[r2SCAN on PBEsol geometries] tantalum nitride (Ta₂N) in #164, boron atoms randomly occupying nitrogen lattice sites, 12.1 defects per 100 lattice sites, i.e. 36% of the N sublattice: density of states at the Fermi level = 0.33 states/(eV atom)
[RPBE on rescaled r2SCAN geometries] titanium nitride (TiN) in #225, freestanding NW (wire axis ∥ [100], D = 0.48 nm), Ti₄N₄ per period, 8 atoms in total: density of states at the Fermi level = 0.430 states/(eV atom)
[LDA on PBEsol geometries] Al₃Sc intermetallic in #221, aluminum atoms randomly occupying scandium lattice sites, 12.0 defects per 100 lattice sites, i.e. 48% of the Sc sublattice: density of states at the Fermi level = 0.42 states/(eV atom)
[LDA on PBEsol geometries] tungsten silicide (WSi₂) in #139, random distribution of tungsten vacancies, 3.2 defects per 100 lattice sites, i.e. 10% of the W sublattice: density of states at the Fermi level = 0.10 states/(eV atom)